First-principles data

[DFT (PBEsol)] MoFePtNi [I-4m2, no. 119]: elastic constant C12 = 233.0 GPa, elastic constant C13 = 195.8 GPa, elastic constant C33 = 424.8 GPa, elastic constant C44 = 143.4 GPa, highest spin moment of any atom = 2.000 μB, Poisson's ratio (Voigt–Reuss–Hill average) = 0.310
[DFT (PBEsol)] WCoPt2 [I4/mmm, no. 139]: elastic constant C12 = 250.4 GPa, elastic constant C13 = 240.9 GPa, elastic constant C33 = 445.9 GPa, elastic constant C44 = 176.0 GPa, highest spin moment of any atom = 0.602 μB, Poisson's ratio (Voigt–Reuss–Hill average) = 0.300